AlCuCa(100) surface (I4/mmm), film thickness 4.3 Å / DFT (PBEsol) / work function φ: 3.11 eV
ZnCuIrSr(11-20) surface (R3m), film thickness 6.4 Å / DFT (PBEsol) / work function φ: 3.67 eV